Simulation summary

According to rMS-RPBEl, Y<sub>5</sub>SiS<sub>4</sub> (space group I4/m) has a calculated band gap E<sub>g</sub> of 0.00 eV.
At the DFT-PBEsol level, NpRh<sub>2</sub>Ge<sub>2</sub> (space group I4/mmm) (+4.5% uniaxial strain along [001]) shows a lattice constant a of 3.998 angstrom, a c-axis length of 10.89 angstrom, a density of 11.21 g/cm3, a mean distance to the closest neighbouring atom of 2.578 angstrom, a shortest Rh–neighbor distance in the first coordination shell of 2.443 angstrom and a longest Rh bond length in the first coordination shell of 2.443 angstrom.
At the PET-OMat-S (machine-learned potential) level, Co<sub>3</sub>AgAu<sub>2</sub>Sb<sub>6</sub> (space group R-3) shows a cell volume per atom of 20.3 Å^3/atom.
According to DFT-r2SCAN, γ′-NbCo<sub>3</sub> (-1.6% uniaxial strain along [001]) has a DOS within ~0.2 eV of E<sub>F</sub> of 0.767 states/eV per atom, a Fermi-surface average of v<sub>F</sub> of 2.955 10⁵ m/s, a strain energy per atom of 2.747 meV atom⁻¹ and a longitudinal stress in uniaxial tension (+) or compression (−) of -4.529 GPa.